An O atom (bonded to 1 In, 1 Ga and 1 Zn at 1.81 to 2.07 Å) in amorphous InGaZnO4 of low density (4.75 g/cm³) (defect-free, quenched sample 8) was studied in LAK on r2SCAN geometries (remark: such values missed their lab check; a learned potential made the glass), where its electric quadrupole coupling constant C_Q of the O-17 nucleus equals 4.63 MHz.